Computed values

N2 Se1 Ti2 (space group #36) by GGA-PBE (remark: doubtful: it includes the strain energy of another functional's geometry) -> formation energy -1.15 eV/atom
SnGe9 (space group Cm) by GGA-PBE -> formation energy 0.02 eV/atom